When LiSi2C2 (space group R-3m) is calculated with DFT-r2SCAN, the volume is 10.5 Å³/atom.